{"formula": "InGaZnO4 in a low-density amorphous state at 5.53 g/cm³", "case": "Ga atom (bonded to 4 O; 2.61 Å from the defect) at an O vacancy (charge +2; the missing O was bonded to 1 In, 1 Ga and 1 Zn; nearest metals Ga at 2.0 Å, Zn at 2.1 Å, In at 2.3 Å, Ga at 2.6 Å and Ga at 3.3 Å)", "xc": "r2SCAN meta-GGA", "remark": "such values missed their lab check; a learned potential made the glass; includes a lasting rearrangement of the glass", "⁷¹Ga quadrupole coupling C_Q (eQV_zz/h) [MHz]": 15.5, "asymmetry parameter η of the electric field gradient tensor": 0.84}